According to r2SCAN, SnAlOx glass (Sn:Al = 66:34) (remark: a learned potential made the glass) has a low-frequency dielectric constant of 12.7.
According to r2SCAN, ZnGaSnSiOx glass (Zn:Ga:Sn:Si = 42:25:21:12) (remark: a learned potential made the glass) has a low-frequency dielectric constant of 12.5.
According to r2SCAN, YHfAlOx glass (Y:Hf:Al = 44:36:20) (remark: a learned potential made the glass) has a low-frequency dielectric constant of 17.3.
At the r2SCAN level, germanium hafnium oxide glass (Hf/(Ge+Hf) = 0.47) (remark: a learned potential made the glass) shows a low-frequency dielectric constant of 11.6.
According to r2SCAN, amorphous As20Ga15Ge9Te56 (remark: a learned potential made the glass) has a low-frequency dielectric constant of 20.2.
At the r2SCAN level, HfSiScAlOx glass (Hf:Si:Sc:Al = 62:19:13:6) (remark: a learned potential made the glass) shows a low-frequency dielectric constant of 14.0.
According to r2SCAN, InSnZrOx glass (In:Sn:Zr = 54:31:15) (remark: a learned potential made the glass) has a low-frequency dielectric constant of 17.1.
According to r2SCAN, ZnZrSnOx glass (Zn:Zr:Sn = 64:20:16) (remark: a learned potential made the glass) has a low-frequency dielectric constant of 15.9.
According to r2SCAN, Si-Ca-O-N glass (cation ratio Si:Ca = 63:37, N/(N+O) = 0.52) (remark: a learned potential made the glass) has a low-frequency dielectric constant of 10.3.
According to r2SCAN, SnZnWOx glass (Sn:Zn:W = 67:23:10) (remark: a learned potential made the glass) has a low-frequency dielectric constant of 15.2.
According to r2SCAN, AlMgSiBOx glass (Al:Mg:Si:B = 54:24:17:5) (remark: a learned potential made the glass) has a low-frequency dielectric constant of 7.54.
According to r2SCAN, amorphous B49Si35H16 at 2.037 g/cm³ (remark: a learned potential made the glass) has a low-frequency dielectric constant of 13.2.
At the r2SCAN level, zirconium scandium oxide glass (Sc/(Zr+Sc) = 0.06) (remark: a learned potential made the glass) shows a low-frequency dielectric constant of 23.4.
At the r2SCAN level, amorphous Ga17Ge16Se67 (remark: a learned potential made the glass) shows a low-frequency dielectric constant of 9.05.
According to r2SCAN, amorphous B31Si30Zn27Al12 oxide (remark: a learned potential made the glass) has a low-frequency dielectric constant of 6.19.
At the r2SCAN level, Hf-Ba-La-Al-O-N glass (cation ratio Hf:Ba:La:Al = 33:31:30:6, N/(N+O) = 0.14) (remark: a learned potential made the glass) shows a low-frequency dielectric constant of 17.9.
According to r2SCAN, amorphous Hf54Y24Al11Ti11 oxide (remark: a learned potential made the glass) has a low-frequency dielectric constant of 18.6.
At the r2SCAN level, Ge–Sb–Se–S glass (8 at.% Ge, 49 at.% Sb, 17 at.% Se and 26 at.% S) (remark: a learned potential made the glass) shows a low-frequency dielectric constant of 23.4.
According to r2SCAN, Si–C–O–H glass (58 at.% Si, 19 at.% C, 7 at.% O and 16 at.% H, 2.457 g/cm3) (remark: a learned potential made the glass) has a low-frequency dielectric constant of 12.5.
According to r2SCAN, Ge–As–Te glass (27 at.% Ge, 20 at.% As and 53 at.% Te) (remark: a learned potential made the glass) has a low-frequency dielectric constant of 25.4.
At the r2SCAN level, SiMgBOx glass (Si:Mg:B = 39:35:26) (remark: a learned potential made the glass) shows a low-frequency dielectric constant of 5.72.
At the r2SCAN level, amorphous Hf62Zr11Te27 oxide (remark: a learned potential made the glass) shows a low-frequency dielectric constant of 17.9.
According to r2SCAN, SiBAlMgOx glass (Si:B:Al:Mg = 64:24:7:5) (remark: a learned potential made the glass) has a low-frequency dielectric constant of 4.23.
According to r2SCAN, silicon titanium tellurium oxide glass (Si/(Si+Ti+Te) = 0.31, Ti/(Si+Ti+Te) = 0.11) (remark: a learned potential made the glass) has a low-frequency dielectric constant of 14.0.
At the r2SCAN level, amorphous Si51Al26Sr23 oxide (remark: a learned potential made the glass) shows a low-frequency dielectric constant of 7.04.
At the r2SCAN level, Ga–Ge–Se glass (24 at.% Ga, 34 at.% Ge and 42 at.% Se) (remark: a learned potential made the glass) shows a low-frequency dielectric constant of 17.1.
According to r2SCAN, Hf-Al-Zr-O-N glass (cation ratio Hf:Al:Zr = 67:28:5, N/(N+O) = 0.31) (remark: a learned potential made the glass) has a low-frequency dielectric constant of 17.8.
At the r2SCAN level, amorphous Ta50Hf22Ti18Y10 oxide (remark: a learned potential made the glass) shows a low-frequency dielectric constant of 20.1.
According to r2SCAN, Zn-In-Sn-O glass (cation ratio Zn:In:Sn = 54:39:7) (remark: a learned potential made the glass) has a low-frequency dielectric constant of 14.6.
According to r2SCAN, hafnium scandium silicon oxide glass (Sc/(Hf+Sc+Si) = 0.17, Si/(Hf+Sc+Si) = 0.05) (remark: a learned potential made the glass) has a low-frequency dielectric constant of 18.1.
According to r2SCAN, Sn-In-O glass (cation ratio Sn:In = 62:38) (remark: a learned potential made the glass) has a low-frequency dielectric constant of 16.7.
According to r2SCAN, amorphous C47Si46H7 at 2.672 g/cm³ (remark: a learned potential made the glass) has a low-frequency dielectric constant of 11.4.